According to ωB97X-D3(BJ), gaseous BMe2(dmae)⁺ (doublet, in loosely held pieces, cation of: (2-dimethylaminoethoxy)dimethylborane) has a zero-point energy of 6.055 eV.